Computed values

compound & space group & functional & density of states within about 0.2 eV of the Fermi energy [states/eV per atom] \\
\hline
MoW$_2$C$_2$Si & Amm2 & DFT (LDA) & 0.417 \\